With r2SCAN (CP2K, relaxed, arrangements: 3), we obtain for Si diffusion via the O–Si⁴⁺–O path around site 22 of a rough SiO₂/Si(001) interface (∠Si–O–Si = 145°, 130°) a formation energy relative to the atom in crystalline Si of 4.58 eV.